First-principles data

| compound | system | theory | remark | core-level Rh 3d5/2 binding energy (from the Fermi level, calibrated to one measured line) [eV] | core-level Rh 3d5/2 binding-energy shift (relative to the substrate's own line) [eV] |
|---|---|---|---|---|---|
| bare Rh(111) | surface Rh atom (bonded to 9 Rh, and to 2 C of the adsorbate; 0.2 Å above the adsorbate-free surface's top heavy atom; one of 2 alike) beside reacted RuCp2 (split into C5H5Ru (on Rh) and C5H5 (on Rh)), coverage 1.01 per nm² | PBEsol ΔSCF on r²SCAN+rVV10 geometries | its lab check passed, but had no case like this; other products may be lower | 307.17 | -0.04 |